Computed values

## *MoBr2 + *H → *MoBr + *HBr on Mo(321)
rev-vdW-DF2 results
remark: this method missed its lab check; the path may rise further; only an estimate, as no saddle converged
E_a relative to separately adsorbed reactants: 3.29 eV